DFT results

Calculations on an interstitial hydrogen atom in Rh5Cd2B2As (space group P4/mbm, No. 127) with LDA yield a binding energy of one added H atom of -0.51 eV, a volume that one added H atom takes up of 4.1 Å³ and a change of the cell's net moment with one H atom added of 0.00 μB.

With r2SCAN, we obtain for an interstitial hydrogen atom in TaVC2 (space group I41/amd, No. 141) a binding energy of one added H atom of -1.45 eV, a volume that one added H atom takes up of 3.8 Å³ and a change of the cell's net moment with one H atom added of 0.05 μB.

With r2SCAN, we obtain for an interstitial hydrogen atom in CaPd9Hg2 (space group Fmmm, No. 69) a binding energy of one added H atom of 0.39 eV, a volume that one added H atom takes up of 3.7 Å³ and a change of the cell's net moment with one H atom added of 0.00 μB.

Calculations on an interstitial hydrogen atom in Mn7Fe5Ge6 (space group Amm2, No. 38) with r2SCAN yield a binding energy of one added H atom of -0.27 eV, a volume that one added H atom takes up of 1.0 Å³, a change of the cell's net moment with one H atom added of -0.75 μB and a net moment lost on adding one H atom of 0.75 μB.

With r2SCAN, we obtain for interstitial H in bridgmanite (MgSiO3) (space group Pnma) a binding energy of one added H atom of -4.47 eV, a volume that one added H atom takes up of 4.0 Å³ and a change of the cell's net moment with one H atom added of 1 μB.

Calculations on an interstitial hydrogen atom in NiPd5 (space group P4/nmm, No. 129) with r2SCAN yield a binding energy of one added H atom of 0.08 eV, a volume that one added H atom takes up of 3.6 Å³, a change of the cell's net moment with one H atom added of -1 μB and a net moment lost on adding one H atom of 1.00 μB.

With r²SCAN+rVV10, we obtain for interstitial H in TbYSb2 (space group P4/mmm) (remark: in a cell of 8 atoms) a binding energy of one added H atom of -1.02 eV and a volume that one added H atom takes up of -0.1 Å³.

Calculations on an interstitial hydrogen atom in W2Ru5GeB2 (space group P4/mbm, No. 127) with r2SCAN yield a binding energy of one added H atom of -0.63 eV, a volume that one added H atom takes up of 2.8 Å³ and a change of the cell's net moment with one H atom added of 0.00 μB.